Calculated properties

Calculations on perovskite-type SrTiO3 in which zirconium replaces 6 of the titanium atoms in 8 formula units (single SQS, zero stress, space group P21, pseudocubic axes with a ≤ b ≤ c) with DFT (PBEsol) (remark: not checked against measurements) yield a lattice constant a of 4.038 Å, a lattice constant b of 4.042 Å, a lattice constant c of 4.055 Å, a volume per formula unit of 66.19 Å³, a mean bond angle at the anions that join octahedra of 158.1 degrees and a largest deviation of a cell angle from 90° of 0.2 degrees. Calculations on Rh (space group Fm-3m) with r2SCAN meta-GGA yield a lattice constant a of 3.8006 Å. When it is measured, a = 3.796 Å (fcc, 293 K).